formula  space group  functional  remark  maximum local moment m_max [Bohr magnetons]  J_s [T]  abs(P(E_F)) [%]  energy of the lowest non-ferromagnetic order relative to the ferromagnetic state [meV per magnetic atom]
Mg2Nb2MnIr3  Pn-3m  DFT (r2SCAN)  the magnetic order is undecided  3.51  0.04  41  -67
Cu3AgPO2  P1  r2SCAN+rVV10  the magnetic order is undecided  0.72  0.03  0.00  0.0